{"compound": "a-GaZnO (Ga:Zn = 5:1)", "system": "O atom (of a hydroxyl; neighbours Ga at 1.90 Å (which has 3 O), Ga at 1.97 Å (5 O); H at 0.968 Å; 0.97 Å from the defect) at interstitial H (charge -1; as a hydroxyl; nearest metals Ga at 2.4 Å, Ga at 2.5 Å, Zn at 2.8 Å, Ga at 2.9 Å and Ga at 3.0 Å)", "method": "r²SCAN ΔSCF", "remark": "a learned potential made the glass; metals trap two of the electrons; includes a lasting rearrangement of the glass; without the cell's charged background, about 0.2 eV higher per unit of positive charge", "O 1s binding energy relative to the average for oxygen in the defect-free film [eV]": 0.88}
{"compound": "amorphous Al2O3 on amorphous SiO2", "system": "O atom (bonded to 2 Si at 1.61 to 1.62 Å with an angle of 150°; 2.3 Å from the defect's centre; 6.5 Å into the amorphous SiO2 from the other interface) at an O vacancy (charge +1; spin moment 1 μB; 5.9 Å into the amorphous SiO2 from the interface) in a stack", "method": "r²SCAN ΔSCF on HSE06 geometries", "remark": "atoms' shifts narrowly missed their lab check; one small model of the interface; the mean of any spin-split line; includes this model's interface dipole", "O 1s core-level shift with respect to the mean binding energy in the interior of a-Al2O3 without the defect [eV]": 1.41}
{"compound": "a-InGaO (In:Ga = 1:2)", "system": "O atom (of those within 4 Å) whose 1s level changes most at an O vacancy (charge +2)", "method": "LAK ΔSCF on r²SCAN geometries", "remark": "not checked against measurements; a learned potential made the glass; without the cell's charged background, about 0.2 eV higher per unit of positive charge; some sites include a lasting rearrangement of the glass", "average O 1s binding energy of the 16 sites bonded to 1 In and 2 Ga minus the average for O in the defect-free film [eV]": 0.36}
{"compound": "polar-oriented GaN with SiO2 overlayers", "system": "O atom (bonded to 2 Si at 1.57 to 1.68 Å with an angle of 132°; 2.9 Å from the defect's centre; 3.2 Å into the amorphous SiO2 from the interface at the Ga face (0001) of GaN) at an O vacancy (charge +2; 0.7 Å into the amorphous SiO2 from the interface at the Ga face (0001) of GaN) in a stack", "method": "r²SCAN ΔSCF on HSE06 geometries", "remark": "atoms' shifts narrowly missed their lab check; one small model of the interface", "defect-induced shift in the O 1s binding energy of the same atom [eV]": 2.12}
{"compound": "A-type La2O3", "system": "Y_La-V_O complex, charge 0, on the O site with 6 La at 2.73 Å, atom: O with 5 La at 2.68 to 2.75 Å and 1 Y at 2.80 Å, 2.8 Å from the defect", "method": "PBEsol ΔSCF on r²SCAN geometries", "remark": "such values missed their lab check", "O 1s BE shift referenced to the same crystallographic site in the pristine host [eV]": -0.06, "O 1s binding energy minus its site-averaged value in the defect-free lattice [eV]": -0.32}
{"compound": "β-Si3N4(0001) with 6.0 NH2 and 6.0 NH per nm²", "system": "O atom (in a molecule with no bond to the surface; bonded to H and O; donating an H bond to N; one of 2 alike) of intact adsorbed H2O2, coverage 0.67 per nm²", "method": "HSE06 ΔSCF on r²SCAN+rVV10 geometries", "remark": "not checked against measurements; less sure, as electrons probably drifted into a level that the hole pulls down", "shift in oxygen 1s binding energy from that of oxygen bonded to hydrogen and oxygen in H2O2 vapor [eV]": -4.07}
{"compound": "a-SiO2 on a-InGaZnO4 (model 2)", "system": "O atom (bonded to 1 H at 0.97 Å, 1 Zn at 1.94 Å and 1 In at 2.15 Å; bonded to the added H; 1.8 Å into the amorphous InGaZnO4 from the interface) at Cu on Ga's site with added H (charge -1; 3.7 Å into the amorphous InGaZnO4 from the interface) in a stack", "method": "PBEsol ΔSCF on HSE06 geometries", "remark": "atoms' shifts narrowly missed their lab check; one small model of the interface; includes a wider rearrangement of the stack; a lower structure may be missing", "defect-induced shift in the O 1s binding energy of the same atom [eV]": 1.16, "O 1s initial-state shift referenced to the same atom without the defect [eV]": 0.71, "screening part of the defect-induced O 1s core-level shift (same atom, with vs. without the defect) [eV]": 0.45}
{"compound": "amorphous In-Ga-Zn oxide (In:Ga:Zn = 1:3:2)", "system": "O atom (of a hydroxyl; neighbours Ga at 1.96 Å (which has 3 O), Zn at 2.01 Å (5 O), Zn at 2.20 Å (4 O); H at 1.000 Å; 1.0 Å from the defect) at an O vacancy holding two H (charge +2; as one H on metal and a hydroxyl; the missing O was bonded to 2 Ga and 2 Zn; nearest metals Zn at 1.5 Å, Ga at 1.9 Å, Zn at 2.2 Å, Ga at 2.3 Å and Ga at 3.3 Å)", "method": "HSE06 ΔSCF on r²SCAN geometries", "remark": "a learned potential made the glass; without the cell's charged background, about 0.2 eV higher per unit of positive charge", "O 1s binding energy relative to the average for oxygen in the defect-free film [eV]": 1.66}
{"compound": "monoclinic ZrO2", "space_group": "P21/c", "system": "Ga on Zr's site next to Ga on Zr's site, charge -2, atom: O with 1 Ga at 1.96 Å and 2 Zr at 2.14 to 2.17 Å, 2.0 Å from the defect", "method": "r²SCAN ΔSCF", "remark": "such values missed their lab check", "O 1s BE shift referenced to the same crystallographic site in the pristine host [eV]": -0.79, "O 1s binding energy minus its site-averaged value in the defect-free lattice [eV]": -0.57, "initial-state contribution to the O 1s core-level shift relative to the same site in the perfect crystal [eV]": -0.69, "final-state contribution to the O 1s core-level shift relative to the same site in the perfect crystal [eV]": -0.10}
{"compound": "hydroxylated monoclinic HfO2(-111), with 2.3 terminal OH, 2.3 bridging OH and 2.3 H2O per nm²", "system": "O atom (bonded to Ru; accepting an H bond from O) of intact adsorbed RuO4, coverage 0.76 per nm²", "method": "HSE06 ΔSCF on r²SCAN+rVV10 geometries", "remark": "not checked against measurements; a bond of the surface opens; less sure, as electrons probably drifted into a level that the hole pulls down", "O 1s BE shift (reference: O attached to Ru in RuO4 vapor) [eV]": -3.74}
{"compound": "amorphous-phase In2O3", "system": "O atom (neighbours In at 2.07 Å (which has 4 O), In at 2.14 Å (5 O), In at 2.19 Å (6 O), In at 2.25 Å (5 O); 2.76 Å from the defect) at interstitial H (charge -1; as H on metal; nearest metals In at 1.9 Å, In at 2.8 Å, In at 2.8 Å, In at 3.1 Å and In at 3.5 Å)", "method": "HSE06 ΔSCF on r²SCAN geometries", "remark": "not checked against measurements; a learned potential made the glass; usually not the lowest form at this charge; without the cell's charged background, about 0.2 eV higher per unit of positive charge", "O 1s binding energy relative to the average for oxygen in the defect-free film [eV]": 0.35}
{"compound": "a-InGaO (In:Ga = 1:1)", "system": "O atom (neighbours Ga at 2.01 Å (which has 5 O), In at 2.12 Å (5 O), In at 2.16 Å (5 O), In at 2.32 Å (5 O); 2.4 Å from the defect) at an O vacancy (charge +2; the missing O was bonded to 1 In and 2 Ga; nearest metals Ga at 1.9 Å, Ga at 2.1 Å, In at 2.4 Å, In at 3.4 Å and In at 3.6 Å)", "method": "r²SCAN ΔSCF", "remark": "not checked against measurements; a learned potential made the glass; without the cell's charged background, about 0.2 eV higher per unit of positive charge", "O 1s binding energy relative to the average for oxygen in the defect-free film [eV]": 0.75}